At the transition-state theory on optB88-vdW//r2SCAN+rVV10 level, the reaction O-H* + MoO2Cl2 → O-MoO2Cl* + HCl at a full inhibitor layer of butylphosphonic acid (bound by BuPO3H2 + OH* → PC4H10O3* + H2O; 3.4 per nm²) on OH-terminated amorphous TiO$_{2}$ (4.1 OH nm⁻²) (supercell area 1.46 nm², p$_{gas}$ = 10 Pa) (remark: not checked against measurements; a higher saddle may lie on the way; an unconfirmed saddle; one patch of a glass that a learned potential made; the separated products may be too high; with estimated vibrations) shows a log10 of the net rate per site in s⁻¹ at 250 °C, for this reaction in the absence of competing ones of -22.4, a log10 of the net rate per site in s⁻¹ at 400 °C, for this reaction in the absence of competing ones of -17.6 and a log10 of the net rate per site in s⁻¹ at 550 °C, for this reaction in the absence of competing ones of -14.5. According to transition-state theory on ωB97M-V//r2SCAN+rVV10, the reaction O-[C6H15Si]* + MoO2Cl2 → O-MoOCl2(O[C6H15Si])* at a full inhibitor layer of butyl(dimethylamino)dimethylsilane (bound by SiMe2(nBu)(NMe2) + H* → SiC6H15* + C2H7N; 2.7 per nm²), less one molecule per cell, on OH-terminated amorphous Al$_{2}$O$_{3}$ (7.2 OH nm⁻²) (supercell area 1.11 nm², p$_{gas}$ = 10 Pa) (remark: not checked against measurements; an unconfirmed saddle; one patch of a glass that a learned potential made; the product can fall back, so it assumes a further step that takes 1 s; the reference layer relaxed to a lower form; the slab has a lower form; with estimated vibrations) has a log10 of the net rate per site in s⁻¹ at 250 °C, for this reaction in the absence of competing ones of -3.2, a log10 of the net rate per site in s⁻¹ at 400 °C, for this reaction in the absence of competing ones of -4.4 and a log10 of the net rate per site in s⁻¹ at 550 °C, for this reaction in the absence of competing ones of -6.2. According to transition-state theory on rev-vdW-DF2//r2SCAN+rVV10, the reaction CH3O3S* + H2O → MeSO3H + OH* at a full inhibitor layer of methanesulfonic acid (bound by MeSO3H → CH3SO3* + ½ H2; 6.1 per nm²) on clean tungsten (110) surface (supercell area 1.48 nm², p$_{gas}$ = 10 Pa) (remark: r2SCAN+rVV10 missed its lab check on layers' densities and losses; a higher saddle may lie on the way; a lower path may exist; includes a rearrangement of the surface; the loss may only thin the layer; the top comes before the co-reactant splits) has a log10 of the net rate per site in s⁻¹ at 150 °C, for this reaction in the absence of competing ones of -11.7, a log10 of the net rate per site in s⁻¹ at 250 °C, for this reaction in the absence of competing ones of -7.0, a log10 of the net rate per site in s⁻¹ at 350 °C, for this reaction in the absence of competing ones of -5.2 and a log10 of the net rate per site in s⁻¹ at 450 °C, for this reaction in the absence of competing ones of -4.3. According to transition-state theory on rev-vdW-DF2//r2SCAN+rVV10, the reaction SiMe2(C2H4CF3)(NMe2) → SiMe2(C2H4CF3)* + NMe2* (SiMe2(C2H4CF3)(NMe2) = (dimethylamino)dimethyl(3,3,3-trifluoropropyl)silane) on clean ruthenium (0001) surface (supercell area 1.01 nm², p$_{gas}$ = 10 Pa) (remark: this method missed its lab check on sticking probabilities; crowded by its periodic images; the product can fall back, so it assumes a further step that takes 1 s; with estimated vibrations) has a log10 of the net rate per site in s⁻¹ at 150 °C, for this reaction in the absence of competing ones of -0.9, a log10 of the net rate per site in s⁻¹ at 250 °C, for this reaction in the absence of competing ones of -1.4, a log10 of the net rate per site in s⁻¹ at 350 °C, for this reaction in the absence of competing ones of -1.9 and a log10 of the net rate per site in s⁻¹ at 450 °C, for this reaction in the absence of competing ones of -3.5. According to transition-state theory on rev-vdW-DF2//r2SCAN+rVV10, the reaction Ru(cymene)(chd) → Ru(cymene)* + chd (Ru(cymene)(chd) = (1,3-cyclohexadiene)(p-cymene)ruthenium) on β-Si$_{3}$N$_{4}$(0001) with 6.0 OH/nm² and 6.0 NH/nm² (supercell area 1.50 nm², p$_{gas}$ = 10 Pa) (remark: this method missed its lab check on sticking probabilities; a lower path may exist; from a constrained structure, not a true saddle; the slab has a lower form; with estimated vibrations) has a log10 of the net rate per site in s⁻¹ at 150 °C, for this reaction in the absence of competing ones of -33.6, a log10 of the net rate per site in s⁻¹ at 250 °C, for this reaction in the absence of competing ones of -27.5, a log10 of the net rate per site in s⁻¹ at 350 °C, for this reaction in the absence of competing ones of -23.3 and a log10 of the net rate per site in s⁻¹ at 450 °C, for this reaction in the absence of competing ones of -20.3. According to transition-state theory on r2SCAN+rVV10, the reaction [C2H5O]* + Hf(NMe2)4 → NMe2* + [C2H5O]Hf(NMe2)3 (Hf(NMe2)4 = tetrakis(dimethylamido)hafnium) at a full inhibitor layer of ethanol (bound by EtOH + OH* → C2H5O* + H2O; 5.6 per nm²) on Cu$_{2}$O(100) with bridging OH at an areal density of 5.6/nm², standing in for copper's native oxide (supercell area 1.43 nm², p$_{gas}$ = 10 Pa) (remark: not checked against measurements; a higher saddle may lie on the way; from a constrained structure, not a true saddle; in the adsorbed product the ligand only bridges to the surface; with estimated vibrations) has a log10 of the net rate per site in s⁻¹ at 150 °C, for this reaction in the absence of competing ones of -23.0, a log10 of the net rate per site in s⁻¹ at 250 °C, for this reaction in the absence of competing ones of -19.6 and a log10 of the net rate per site in s⁻¹ at 350 °C, for this reaction in the absence of competing ones of -17.3. At the transition-state theory on optB88-vdW//r2SCAN+rVV10 level, the reaction HfCl4 → HfCl3* + Cl* at a full inhibitor layer of butanethiol (bound by BuSH + OH* → C4H9S* + H2O; 3.3 per nm²), less one molecule per cell, on OH-terminated amorphous HfO$_{2}$ (6.7 OH nm⁻²) (supercell area 1.19 nm², p$_{gas}$ = 10 Pa) (remark: not checked against measurements; one patch of a glass that a learned potential made; the product can fall back, so it assumes a further step that takes 1 s; with estimated vibrations) shows a log10 of the net rate per site in s⁻¹ at 150 °C, for this reaction in the absence of competing ones of -8.9, a log10 of the net rate per site in s⁻¹ at 250 °C, for this reaction in the absence of competing ones of -7.2 and a log10 of the net rate per site in s⁻¹ at 350 °C, for this reaction in the absence of competing ones of -6.2. According to transition-state theory on HSE06-D3(BJ)//r2SCAN+rVV10, the reaction O-H* + APTES → O-Si(OEt)2(C3H8N)* + EtOH (APTES = (3-aminopropyl)triethoxysilane) on OH-terminated amorphous SiO$_{2}$ (4.1 OH nm⁻²) (supercell area 1.45 nm², p$_{gas}$ = 10 Pa) (remark: r2SCAN+rVV10 missed its lab check on sticking probabilities; a lower path may exist; one patch of a glass that a learned potential made; the slab has a lower form; with estimated vibrations) has a log10 of the net rate per site in s⁻¹ at 150 °C, for this reaction in the absence of competing ones of -2.0, a log10 of the net rate per site in s⁻¹ at 250 °C, for this reaction in the absence of competing ones of -0.1, a log10 of the net rate per site in s⁻¹ at 350 °C, for this reaction in the absence of competing ones of -0.8 and a log10 of the net rate per site in s⁻¹ at 450 °C, for this reaction in the absence of competing ones of -1.3. According to transition-state theory on rev-vdW-DF2//r2SCAN+rVV10, the reaction F* + SiMe3(NMe2) → NMe2* + SiMe3F (SiMe3(NMe2) = (dimethylamino)trimethylsilane) on TiN(111):F (one F in each N site of the next layer to grow) (supercell area 0.93 nm², p$_{gas}$ = 10 Pa) (remark: this method missed its lab check on sticking probabilities; a higher saddle may lie on the way; a structure isn't fully relaxed) has a log10 of the net rate per site in s⁻¹ at 150 °C, for this reaction in the absence of competing ones of -36.8, a log10 of the net rate per site in s⁻¹ at 250 °C, for this reaction in the absence of competing ones of -30.5, a log10 of the net rate per site in s⁻¹ at 350 °C, for this reaction in the absence of competing ones of -26.2 and a log10 of the net rate per site in s⁻¹ at 450 °C, for this reaction in the absence of competing ones of -23.1. According to transition-state theory on r2SCAN+rVV10, the reaction Si-H* + BuSH → Si-SBu* + H2 (BuSH = butanethiol) on Si(100)-(2×1) with H-Si-Si-H surface dimers (one H per dimer atom) (supercell area 1.18 nm², p$_{gas}$ = 10 Pa) (remark: this method missed its lab check on sticking probabilities; with estimated vibrations) has a log10 of the net rate per site in s⁻¹ at 150 °C, for this reaction in the absence of competing ones of -15.4, a log10 of the net rate per site in s⁻¹ at 250 °C, for this reaction in the absence of competing ones of -12.5, a log10 of the net rate per site in s⁻¹ at 350 °C, for this reaction in the absence of competing ones of -10.6 and a log10 of the net rate per site in s⁻¹ at 450 °C, for this reaction in the absence of competing ones of -9.2. According to transition-state theory on optB88-vdW//r2SCAN+rVV10, the reaction Mo(PhEt)2 → C16H19Mo* + H* (by C-H scission; Mo(PhEt)2 = bis(ethylbenzene)molybdenum) on clean platinum (111) surface (supercell area 1.07 nm², p$_{gas}$ = 10 Pa) (remark: r2SCAN+rVV10 missed its lab check on sticking probabilities; a structure isn't fully relaxed; assumes that the H is carried off; crowded by its periodic images; its electronic state is in doubt; the adsorbed molecule has a nearly broken bond; with estimated vibrations) has a log10 of the net rate per site in s⁻¹ at 150 °C, for this reaction in the absence of competing ones of 1.5, a log10 of the net rate per site in s⁻¹ at 250 °C, for this reaction in the absence of competing ones of 3.8, a log10 of the net rate per site in s⁻¹ at 350 °C, for this reaction in the absence of competing ones of 4.1 and a log10 of the net rate per site in s⁻¹ at 450 °C, for this reaction in the absence of competing ones of 4.0. At the transition-state theory on ωB97M-V//r2SCAN+rVV10 level, the reaction [C2H5O]* + HfCl4 → Cl* + [C2H5O]HfCl3 at a full inhibitor layer of ethanol (bound by EtOH + OH* → C2H5O* + H2O; 4.5 per nm²), less one molecule per cell, on hydroxylated monoclinic ZrO$_{2}$ ($\bar{1}$11) surface with a bridging OH density of 4.5 nm⁻² (supercell area 1.33 nm², p$_{gas}$ = 10 Pa) (remark: not checked against measurements; no saddle was found; the products lie above the transition state; with estimated vibrations) shows a log10 of the net rate per site in s⁻¹ at 150 °C, for this reaction in the absence of competing ones of -16.0, a log10 of the net rate per site in s⁻¹ at 250 °C, for this reaction in the absence of competing ones of -9.3 and a log10 of the net rate per site in s⁻¹ at 350 °C, for this reaction in the absence of competing ones of -4.7. At the transition-state theory on optB88-vdW//r2SCAN+rVV10 level, the reaction Hf(NMe2)4 → Hf(NMe2)3* + NMe2* (Hf(NMe2)4 = tetrakis(dimethylamido)hafnium) on bare Mo(110) (1.12 nm² cell, gas at 10 Pa) (remark: r2SCAN+rVV10 missed its lab check on sticking probabilities; a higher saddle may lie on the way; the product can fall back, so it assumes a further step that takes 1 s; with estimated vibrations) shows a log10 of the net rate per site in s⁻¹ at 150 °C, for this reaction in the absence of competing ones of 2.9, a log10 of the net rate per site in s⁻¹ at 250 °C, for this reaction in the absence of competing ones of 2.4, a log10 of the net rate per site in s⁻¹ at 350 °C, for this reaction in the absence of competing ones of 2.1 and a log10 of the net rate per site in s⁻¹ at 450 °C, for this reaction in the absence of competing ones of 1.8. At the transition-state theory on rev-vdW-DF2//r2SCAN+rVV10 level, the reaction Zr(NMe2)4 → Zr(NMe2)3* + NMe2* (Zr(NMe2)4 = tetrakis(dimethylamido)zirconium) at a full inhibitor layer of acetylacetone (enol) (bound by Hacac → C5H7O2* + ½ H2; 2.7 per nm²), less one molecule per cell, on bare Cu(111) (1.48 nm² cell, gas at 10 Pa) (remark: not checked against measurements; the inhibitors move aside, over an unknown barrier; the product can fall back, so it assumes a further step that takes 1 s; with estimated vibrations) shows a log10 of the net rate per site in s⁻¹ at 150 °C, for this reaction in the absence of competing ones of -14.7, a log10 of the net rate per site in s⁻¹ at 250 °C, for this reaction in the absence of competing ones of -15.2 and a log10 of the net rate per site in s⁻¹ at 350 °C, for this reaction in the absence of competing ones of -15.6. At the transition-state theory on ωB97M-V//r2SCAN+rVV10 level, the reaction O-H* + MoOF4 → O-MoF4(OH)* on model native oxide of Mo: a-MoO$_{3}$, 4.1 OH nm⁻² (supercell area 1.46 nm², p$_{gas}$ = 10 Pa) (remark: r2SCAN+rVV10 missed its lab check on sticking probabilities; an upper limit; from a constrained structure, not a true saddle; one patch of a glass that a learned potential made; the product can fall back, so it assumes a further step that takes 1 s; with estimated vibrations) shows a log10 of the net rate per site in s⁻¹ at 150 °C, for this reaction in the absence of competing ones of -15.2, a log10 of the net rate per site in s⁻¹ at 250 °C, for this reaction in the absence of competing ones of -14.8, a log10 of the net rate per site in s⁻¹ at 350 °C, for this reaction in the absence of competing ones of -14.5 and a log10 of the net rate per site in s⁻¹ at 450 °C, for this reaction in the absence of competing ones of -14.3.